Simulation summary

| formula | case | method | remark | lowest formation energy plus long-range migration barrier (charge +1) [eV] |
|---|---|---|---|---|
| interstitial H in amorphous In-Ga-Zn oxide (In:Ga:Zn = 2:1:1) | 171-atom sample no. 8, Fermi level at the conduction band minimum, against ½H2 | HSE06 (relaxed in HSE06) | a learned potential made the glass; the activation energy is too high, to judge by measurements | 0.12 |
| H interstitial in 3:1:2 (In:Hf:Zn) amorphous In-Hf-Zn oxide | realization no. 5 of the 145-atom cell, electron chemical potential at the CBM, atomic reference ½H2 | DFT-r2SCAN | a learned potential made the glass; the activation energy is too high, to judge by measurements on In-Ga-Zn oxides | 0.40 |